DFT results

rutile-structured TiO2 with Al-for-Ti and Cl-for-O substitutions (1 and 1, respectively, per 16-f.u. supercell), lowest arrangement found, stress-free, space group Cm; DFT-PBEsol (remark: not checked against measurements; the rutile cell can't hold a distortion that may lower it); lowest zone-center optical phonon (48-atom cell, no LO-TO splitting) 44 cm-1; highest zone-center optical phonon (48-atom cell, no LO-TO splitting) 849 cm-1
overall reaction Ru(CH2CHCHCH2)(CO)3(g) + 11 N2O(g) → Ru(s) + 7 CO2(g) + 3 H2(g) + 11 N2(g); ωB97M-V with measured sublimation enthalpies (remark: this method missed its lab check); reaction enthalpy at 298 K -34.61 eV
OH⁺ + IrF3 + 2e⁻ fragmentation channel of gas-phase IrF3(OH) under electron impact; PBE0-D3(BJ)//ωB97X-D3(BJ) (remark: not checked against measurements); thermochemical threshold energy at 0 K 16.22 eV
gas-phase oxidative addition RhCp(CO) + SiH4 → RhH(SiH3)Cp(CO); PBE0-D3(BJ)//ωB97X-D3(BJ) (remark: the same calculation in ωB97M-V missed its lab check on transition metals' reaction enthalpies); reaction enthalpy at 298 K -210.6 kJ/mol
titanium monosilicide (Pnma), [010](101) slip, between atomic planes 1.02 Å apart, axes b < c < a; PBEsol on r2SCAN geometries (remark: not checked against measurements); unstable stacking fault energy (relaxed only along the normal) 2989 mJ/m²
isolated system of one neutral rhenium atom and one neutral platinum atom, lowest electronic state found, relative to the separate atoms; scalar-relativistic ωB97M-V (remark: not checked against measurements; lacks spin-orbit coupling, which matters here); interaction energy (1.8 Å apart) 3.724 eV; interaction energy (2 Å apart) -0.886 eV; interaction energy (2.2 Å apart) -2.305 eV
AlCpI adsorbed on Al/Rh-terminated RhAl(110); rev-vdW-DF2 (remark: some starts fell apart, so it may be short-lived); Al-I bond length within the adsorbate 2.53 Å
BCl3 adsorbed on Mo(110), with half a layer of O in threefold hollows (2×1), coverage 0.89 per nm², intact; r2SCAN+rVV10 (remark: at best metastable, as a reacted form is lower in r2SCAN+rVV10); deformation energy of the surface 0.01 eV; deformation energy of the adsorbate 0.02 eV; interaction energy of the deformed adsorbate and surface -0.56 eV; nonlocal dispersion term of the adsorption energy -0.36 eV; zero-point energy change on adsorption 0.01 eV; highest harmonic wavenumber of the adsorbate 969 cm-1
surface reaction Ni(CH3N(CH2)CH2CH2N(CH3)CH3)Cl2(ads) → NiCl2(ads) + CH3N(CH2)CH2CH2N(CH3)CH3(ads) on NiAl(110) with mixed Al/Ni termination; harmonic transition-state theory on rev-vdW-DF2 (remark: this method missed its lab check on barriers; the barrier may be far too high, as the path may not begin at the reactant's lowest pose); log10 of the forward rate constant in s⁻¹ (200 °C) 5.0; log10 of the forward rate constant in s⁻¹ (300 °C) 6.3; log10 of the forward rate constant in s⁻¹ (400 °C) 7.1; log10 of the backward rate constant in s⁻¹ (300 °C, per site at unit coverages) 4.7
intermetallic CaCu4Al8 (I4/mmm), r2SCAN structure; DFT-HSE06; product ρλ of resistivity and mean free path (constant mean free path, along a) 17.8 ×10⁻¹⁶ Ω m²; product ρλ of resistivity and mean free path (constant mean free path, along c) 20.1 ×10⁻¹⁶ Ω m²; product ρλ of resistivity and mean free path (constant mean free path, from the conductivity's mean over directions) 18.5 ×10⁻¹⁶ Ω m²
gas-phase reaction In(OEt)3 → InH(OEt)2 + MeCHO; ωB97M-V//PBE0-D3(BJ) (remark: not checked against measurements); reaction enthalpy at 298 K 68.6 kJ/mol; Gibbs energy of reaction at 298 K and 1 bar 19 kJ/mol; Gibbs energy of reaction at 500 K and 1 bar -18 kJ/mol; Gibbs energy of reaction at 700 K and 1 bar -56 kJ/mol
the transition state of the gas-phase silylation MoOCl4 + SiHCl3 → MoO(SiCl3)Cl3 + HCl, singlet path; ωB97X-V; Mo-Cl distance (breaking bond) 2.68 Å; Mo-Cl Mayer bond order (breaking bond) 0.58; H-Si distance (breaking bond) 1.73 Å; H-Si Mayer bond order (breaking bond) 0.34; Mo-Si distance (forming bond) 2.95 Å; Mo-Si Mayer bond order (forming bond) 0.47
gaseous FeCl(CO), name: carbonylchloroiron; ωB97X-D3(BJ); Fe-Cl distance 2.175 Å; Fe-C distance 1.833 Å; C-Fe-Cl angle 179 degrees
SnF4(001), reaction Sn* + 4 F* + 3 CH4(g) → Sn vacancy + SnF(CH3)3(g) + 3 HF(g) at a top Sn atom (originally bonded to 6 F), 1.65 nm² cell; r2SCAN+rVV10 (remark: this method missed its lab check on which materials etch); overall reaction energy per atom removed 6.72 eV
organosilicate glass (SiCOH) with CH2 as a quarter of its bridges (modelled as Si32C16O48H32), one Ne atom, at one cell's bottleneck, in a ring of 7 Si and 7 O atoms, centred 2.46 Å from the nearest atom of the undisturbed glass, closest contact Ne to O 2.57 Å; r2SCAN+rVV10 (remark: the glass is a bond-switching model); length of the hop over the barrier 4.6 Å; largest net move of an atom of the glass in the hop over the barrier 0.1 Å; barrier of that single hop from its shallower side (at coarser settings) 0.18 eV; barrier of that single hop from its deeper side (at coarser settings) 0.20 eV
amorphous Ga-Zn-O with Ga:Zn = 1:1, Ga atom (with a share of the trapped electrons; neighbours O at 1.83, 1.85 and 1.92 Å; nearest metal Zn at 2.51 Å; 1.6 Å from the defect) at an O vacancy holding one H (charge -1; as H on metal; the missing O was bonded to 2 Ga and 2 Zn; nearest metals Ga at 1.5 Å, Ga at 1.6 Å, Zn at 1.9 Å, Zn at 2.4 Å and Zn at 2.9 Å); DFT-r2SCAN (remark: not checked against measurements; a learned potential made the glass; metals trap two of the electrons, and in HSE06 such forms are almost never as stable as charge +1; without the cell's charged background, about 0.2 eV higher per unit of positive charge; with the core hole its sign may differ); initial-state Ga 1s binding-energy shift (relative to its element's mean in the defect-free film) 0.09 eV; initial-state Ga 1s binding-energy shift (relative to the same atom without the defect) 0.03 eV
tetragonal PdO (P42/mmc), r2SCAN structure; r2SCAN + SOC (remark: it has a gap, or nearly one, in some functional, so may be no metal); mean Fermi velocity 2.33 ×10⁵ m/s
bare TiN(100), reaction [C4H7O]* + Ru(chd)(CO)3 → [C4H7O]Ru(chd)(CO)2* + CO (Ru(chd)(CO)3 = tricarbonyl(1,3-cyclohexadiene)ruthenium) at a full inhibitor layer of butanal (bound by butanal → C4H7O* + ½ H2; 5.6 per nm²), 1.78 nm² cell, gas at 10 Pa; transition-state theory on optB88-vdW//r2SCAN+rVV10 (remark: not checked against measurements; from a constrained structure, not a true saddle; its electronic state is in doubt; the final products' energy is unknown; with estimated vibrations); log10 of the net rate per site in s⁻¹, ignoring competing reactions (150 °C) -51.2; log10 of the net rate per site in s⁻¹, ignoring competing reactions (250 °C) -41.9; log10 of the net rate per site in s⁻¹, ignoring competing reactions (350 °C) -35.6
molybdenum platinum silicide MoPt2Si3 (Pmc21), r2SCAN structure, axes a < c < b; r2SCAN + SOC; ballistic conductance per area (across the (001) plane) 0.334 ×10¹⁵ S/m²; ballistic conductance per area (across the (100) plane) 0.314 ×10¹⁵ S/m²; ballistic conductance per area (across the (010) plane) 0.183 ×10¹⁵ S/m²; ballistic conductance per area (across the (110) plane) 0.301 ×10¹⁵ S/m²; ballistic conductance per area (across the (101) plane) 0.344 ×10¹⁵ S/m²; ballistic conductance per area (across the (011) plane) 0.295 ×10¹⁵ S/m²
AlN(10-10) surface with each top-layer Al capped by one OH and each top-layer N by one H, band of the Al-O stretch of OH bonded to Al (one mode per cell), 0.9 nm² cell; rev-vdW-DF2; mean length of the stretching bonds 1.752 Å
rutile-structured TiO2 with 2 lanthanum substituted for titanium and 1 missing oxygen atom per 8 formula units, lowest arrangement found, (101) film clamped to the lattice of SnO2, space group P1, the ideal rutile cell's axes, single domain at 0 K and fixed strain; DFT-PBEsol (remark: the same calculation in r2SCAN+rVV10 missed its lab check; the rutile cell is probably only metastable; the rutile cell is partly reconstructed; for one orientation of the dopants; r2SCAN+rVV10 missed a lab check of how strain shifts anatase's soft mode; undoped rutile TiO2 comes out much too soft); polarization induced by 1 MV/cm (normal to the film, in the softer sense) 2.62 μC/cm²; energy density stored at 1 MV/cm (normal to the film, in the softer sense) 1.31 J/cm³
bare Mo(110) versus amorphous SiO2 with 4.1 OH per nm², initial uptake of Mo(C6H6)2 after the inhibitor aniline (100 Pa; a full layer wherever it stays), precursor at 10 Pa; transition-state theory on rev-vdW-DF2//r2SCAN+rVV10 (no better than guessing on published processes) (remark: this method missed its lab check on sticking probabilities; first steps on ideal surfaces, not a film's selectivity; one patch of a glass that a learned potential made; the limits are for a further step that takes 1 s or no time; the slab has a lower form; this approach missed its lab check on selectivity; uptake on Mo(110) is rough; uptake on SiO2 may be too low); lower limit of log10 of the uptake rate on Mo(110) over that on SiO2 (150 °C) -15.5; lower limit of log10 of the uptake rate on Mo(110) over that on SiO2 (250 °C) -12.6; lower limit of log10 of the uptake rate on Mo(110) over that on SiO2 (350 °C) -10.6; upper limit of log10 of the uptake rate on Mo(110) over that on SiO2 (150 °C) -12.0; upper limit of log10 of the uptake rate on Mo(110) over that on SiO2 (250 °C) -7.2; upper limit of log10 of the uptake rate on Mo(110) over that on SiO2 (350 °C) -3.9
isolated system of one neutral krypton atom and one neutral rhenium atom, lowest electronic state found, head-on collision, by centre-of-mass energy; scalar-relativistic r2SCAN (remark: not checked against measurements); distance of closest approach (at 300 eV) 0.936 Å; distance of closest approach (at 1000 eV) 0.689 Å; distance of closest approach (at 3000 eV) 0.509 Å
the gas-phase reaction CoCp(CO) + Si(OH)(CH3)(OSiH3)2 → CoH(OSi(CH3)(OSiH3)2)Cp(CO), second reactant: a molecular model of a silanol beside a methyl; surface modeled: a low-k organosilicate; ωB97M-V//ωB97X-D3(BJ) (remark: not checked against measurements); activation enthalpy at 298 K (from separated reactants, singlet path) 81.4 kJ/mol